Simulation summary

rhombohedral C1 Hf2 N1 (space group R-3m), -0.5% biaxial strain parallel to (0001); PBEsol; a: 3.203 Å; c: 15.81 Å; theoretical density: 13.58 g/cc; average nearest-neighbour interatomic distance: 2.266 Å; minimum distance from C to its nearest neighbors: 2.261 Å; first-shell C bond distance (max.): 2.261 Å
tetragonal C1 Hf1 N2 Ti2 (space group I4/mmm), -4.5% [001] uniaxial strain; r2SCAN; atomic volume: 10.3 Å3/atom
TiMoN2 (space group P-3m1), +1.5% biaxial strain in the (0001) plane, other dimensions held; AM05; calculated E_g: 0.00 eV
SnCSi (space group Cm); PBE; mean C-site bond distance (CN = 4): 2.098 Å
orthorhombic ordered Si0.125Ge0.875 (space group Pmm2), (100) biaxial strain, ε_∥ = +2%, ε_⊥ = 0; PBE; strain energy: 8.385 meV per atom; average of the two in-plane principal stresses (tension taken as positive): 2.750 GPa
rhombohedral Ag2 Ga1 Li4 Zn1 (space group R3m); MACE-MPA-0 (machine-learned potential) (remark: without LO-TO splitting); highest Γ-point phonon frequency: 362 1/cm
AuSn2Sb2 (space group Aea2); PBEsol; E_form: -0.02 eV per atom
rhombohedral Mg1 O1 S1 (space group R3m), +1.6% biaxial strain parallel to (0001); PBEsol; a: 3.613 Å; c: 11.81 Å; theoretical density: 2.701 g/cc; average nearest-neighbour interatomic distance: 1.893 Å; minimum distance from O to its nearest neighbors: 1.718 Å; first-shell O bond distance (max.): 1.718 Å